DFT results

[HSE06] BeMgTe2 in I-42d, #122: magnetic moment = 0.00 μB/atom
[r²SCAN+rVV10] Ba8NaO24Sb7 in I-4m2, #119: magnetic moment = 0.00 μB/atom